Q: What does r²SCAN give for PdAuZnAl (space group P4mm)?
A: The average net Bader charge per Pd atom is -1.22 e, the average net Bader charge per Au atom is -1.19 e, the average net Bader charge per Zn atom is 0.50 e and the average net Bader charge per Al atom is 1.92 e.

Task: estimate the r2SCAN+rVV10 result for Hg₄CdTe₅ (space group P3m1).
Answer: elastic modulus c11 60.6 GPa, elastic modulus c12 37.2 GPa, elastic modulus c13 28.7 GPa, elastic modulus c33 73.3 GPa, elastic modulus c44 10.5 GPa and elastic modulus c14 0.0 GPa